DFT results

With r2SCAN+rVV10, we obtain for B3 AlP an electrons' distance to the next band at their edge of 0.93 eV, a holes' least distance to the next band, among the states near their edge of 0.00 eV, a hole mass in the lightest direction of 0.59 mₑ, a hole mass in the heaviest direction of 0.59 mₑ, a distance from the holes' edge to the other spin's of 0.00 eV and a holes' distance to the next band at their edge of 0.00 eV.